At the r2SCAN+rVV10 level, Ti2PS2 in R-3m, rhombohedral shows a reflectance (450 nm) of 37 %, a reflectance (550 nm) of 35 %, a reflectance (633 nm) of 39 % and a reflectance (650 nm) of 39 %.

At the r²SCAN level, β′-ZnAg shows a reflectance (450 nm) of 57 %, a reflectance (550 nm) of 52 %, a reflectance (633 nm) of 89 % and a reflectance (650 nm) of 92 %.

According to r2SCAN+rVV10, IrBaSb in P213, cubic has a reflectance (450 nm) of 49 %, a reflectance (550 nm) of 54 %, a reflectance (633 nm) of 44 % and a reflectance (650 nm) of 43 %.

At the r²SCAN level, dihafnium silicide (Hf2Si) in I4/mcm, tetragonal shows a reflectance (450 nm) of 45 %, a reflectance (550 nm) of 48 %, a reflectance (633 nm) of 49 % and a reflectance (650 nm) of 49 %.